Computed values

palladium(IV) oxide (PdO2) (#164)
functional: rev-vdW-DF2
formation enthalpy: -0.48 eV atom⁻¹

TiSn2O4 (P42/mbc)
functional: r²SCAN
formation enthalpy: -2.20 eV atom⁻¹